Calculated properties

With HSE06, we obtain for Mg on In's site next to Sn on In's site in bixbyite In2O3 in Ia-3 (charge +1, spin 1/2, on the In site with 6 O at a mean 2.18 Å and the In site with 6 O at a mean 2.19 Å, about C1 symmetry, nucleus: In with 5 O at 2.09 to 2.19 Å, 2.6 Å from the atom with the most spin) (remark: the isotropic part lacks core polarization) an A(¹¹⁵In) principal value (smallest in magnitude) of -183 MHz, an intermediate-magnitude principal value of the ¹¹⁵In hyperfine tensor of -185 MHz and a largest-magnitude principal value of the ¹¹⁵In hyperfine tensor of -187 MHz.